Calculated properties

Tm₁₃In₂ in P1̄ | r2SCAN+rVV10 (remark: 4f moments left out; the magnetic order is undecided) | net spin moment 0.0 μB per atom